crystal & symmetry & functional & result \\
\hline
CdHgTe2 & P-4m2 & PBE & highest Gamma-point phonon wavenumber of the calculated cell 135.1 cm-1; HgTe–CdTe mixing energy (F-43m endmembers as reference) 4.477 meV/atom \\
tetragonal Li$_{4}$SO & No. 123 & PBE & highest Gamma-point phonon wavenumber of the calculated cell 643.6 cm-1 \\
rhombohedral Sr$_{2}$HfZrO$_{6}$ & No. 160 & SevenNet-0 (machine-learned potential) & highest Gamma-point phonon wavenumber of the calculated cell 828.2 cm-1 \\
monoclinic Te$_{5}$Se & No. 5 & PBE+D3(BJ) & highest Gamma-point phonon wavenumber of the calculated cell 148.3 cm-1; mixing energy relative to Te and Se in the P3121 structure -2.724 meV/atom \\
hexagonal LiBiBa$_{6}$N$_{2}$ & No. 187 & SevenNet-0 (machine-learned potential) & highest Gamma-point phonon wavenumber of the calculated cell 304.1 cm-1; LiBa$_{3}$N–BiBa$_{3}$N mixing energy (P63/mmc endmembers as reference) -19.13 meV/atom \\
orthorhombic Pt$_{3}$ZnS$_{6}$ & No. 65 & SevenNet-0 (machine-learned potential) & highest Gamma-point phonon wavenumber of the calculated cell 471.0 cm-1 \\
cubic CdHg$_{3}$Te$_{4}$ & No. 215 & PET-OMAD-S (machine-learned potential) & highest Gamma-point phonon wavenumber of the calculated cell 142.2 cm-1; HgTe–CdTe mixing energy (F-43m endmembers as reference) 2.741 meV/atom \\
orthorhombic Al$_{2}$In$_{2}$AsSb$_{3}$ & No. 35 & r2SCAN & highest Gamma-point phonon wavenumber of the calculated cell 319.8 cm-1; In$_{4}$AsSb$_{3}$–Al$_{4}$AsSb$_{3}$ mixing energy (P-43m endmembers as reference) 9.655 meV/atom \\
rhombohedral NaLiTaNbO$_{6}$ & No. 146 & PW91 & highest Gamma-point phonon wavenumber of the calculated cell 773.2 cm-1 \\
cubic Si$_{5}$C$_{3}$ & No. 215 & PET-OMat-S (machine-learned potential) & highest Gamma-point phonon wavenumber of the calculated cell 680.2 cm-1 \\
monoclinic As$_{2}$SeS$_{2}$ & No. 8 & r2SCAN+rVV10 & highest Gamma-point phonon wavenumber of the calculated cell 340.0 cm-1; As$_{2}$Se$_{3}$–As$_{2}$S$_{3}$ mixing energy (C2/m endmembers as reference) 10.47 meV/atom \\
rhombohedral ScGaIn$_{2}$O$_{6}$ & No. 146 & r2SCAN & highest Gamma-point phonon wavenumber of the calculated cell 637.5 cm-1 \\
B3 magnesia & - & SCAN & highest Gamma-point phonon wavenumber of the calculated cell 540.5 cm-1 \\
aluminum arsenide (AlAs) & - & r2SCAN & highest Gamma-point phonon wavenumber of the calculated cell 396.0 cm-1 \\
tetragonal Cd$_{2}$TeS & No. 115 & PET-MAD-S 1.6 (machine-learned potential) & highest Gamma-point phonon wavenumber of the calculated cell 247.2 cm-1; CdTe–CdS mixing energy (F-43m endmembers as reference) 38.59 meV/atom \\
cubic Al$_{3}$InAs$_{4}$ & No. 215 & PBE+D3 & highest Gamma-point phonon wavenumber of the calculated cell 362.3 cm-1 \\
cubic NaLi$_{3}$Cl$_{4}$ & No. 221 & rev-vdW-DF2 & highest Gamma-point phonon wavenumber of the calculated cell 272.4 cm-1; NaCl–LiCl mixing energy (Fm-3m endmembers as reference) 32.38 meV/atom \\
monoclinic antimony(III) phosphate (SbPO$_{4}$) & No. 11 & PBE+D3(BJ) & highest Gamma-point phonon wavenumber of the calculated cell 1052 cm-1 \\
monoclinic MgAlSi$_{4}$ & No. 10 & PET-OMat-S (machine-learned potential) & highest Gamma-point phonon wavenumber of the calculated cell 425.8 cm-1; MgSi$_{2}$–AlSi$_{2}$ mixing energy (R-3m endmembers as reference) 21.46 meV/atom \\
zinc-blende SnC & F-43m & PBEsol & highest Gamma-point phonon wavenumber of the calculated cell 633.8 cm-1 \\
tetragonal Hf$_{2}$SnGeSi$_{4}$O$_{16}$ & No. 115 & SevenNet-l3i5 (machine-learned potential) & highest Gamma-point phonon wavenumber of the calculated cell 1058 cm-1; HfSnSi$_{2}$O$_{8}$–HfGeSi$_{2}$O$_{8}$ mixing energy (I-4m2 endmembers as reference) 4.885 meV/atom \\
In2SeTe & Cm & PET-OMat-S+D3(BJ) (machine-learned potential) & highest Gamma-point phonon wavenumber of the calculated cell 207.5 cm-1 \\
Ga2Al2PN3 & Fmm2 & PBE & highest Gamma-point phonon wavenumber of the calculated cell 623.6 cm-1; GaAlP$_{2}$–GaAlN$_{2}$ mixing energy (P-4m2 endmembers as reference) 174.1 meV/atom \\
Ag3W & Fm-3m & vdW-DF-cx & highest Gamma-point phonon wavenumber of the calculated cell 179.5 cm-1 \\